- am-Al2O3 with a surface OH concentration of 7.2 per nm², surface Al atom (bonded to 5 O, and to F of the adsorbate; 1.9 Å below the adsorbate-free surface's top heavy atom) beside intact adsorbed HfF4, coverage 0.90 per nm²: r²SCAN ΔSCF on r²SCAN+rVV10 geometries (remark: its lab check passed, but had no case like this; one small patch, and a learned potential made the glass; the surface is metastable, as it has a lower form; a bond of the surface opens) core-level Al 2p3/2 binding-energy shift (relative to the substrate's own line) 0.66 eV, initial-state part of the Al 2p3/2 shift (relative to the substrate's own line) 0.45 eV, final-state (screening) part of the Al 2p3/2 shift (relative to the substrate's own line) 0.21 eV